With DD-PBE0 on HSE06 geometries, we obtain for a complex of silicon incorporated on the aluminum sublattice and hafnium incorporated on the aluminum sublattice in theta-Al₂O₃ (charge +1, spin 1/2, on the Al site with 4 O at a mean 1.77 Å and the Al site with 6 O at a mean 1.93 Å, about Cs symmetry, nucleus: Hf with 6 O at 2.03 to 2.25 Å, part of the defect and with the most spin) (remark: hardly checked against measurements for such a metal; this charge is never the stable one; the orbital term is left out, and may be large; the isotropic part lacks core polarization) an A_iso(¹⁷⁷Hf) of 229 MHz and a ¹⁷⁷Hf anisotropic hyperfine parameter b (A∥ = a + 2b) of -11.3 MHz.